r²SCAN+rVV10 run on short-circuited IrO₂(100)/Pca2_1-Hf₀.₅Zr₀.₅O₂(001)/IrO₂(100) heterostructure with each electrode terminated by its O plane, 8 cation planes thick, ordered alloy, rutile IrO2 strained to fit the film, abrupt single-domain model, polarization counted from cubic fluorite, with 1/2 N added for each outermost cation at its top interface, polarized away from the top interface, at the interface that the polarization points away from (remark: not checked against measurements; an electrode reconstructed; the film reconstructed here) finished: number of film-to-electrode O–O contacts, normalised by interface area = 1.3 per nm², shortest contact length between film O and electrode O atoms = 1.45 Å, O–O distance averaged over contacts spanning the film–electrode interface = 1.45 Å, surface density of contacts between the film's N and the electrode's Ir = 3.8 per nm², min. contact length (film N to electrode Ir) = 1.85 Å, average N(film)–Ir(electrode) bond length = 1.89 Å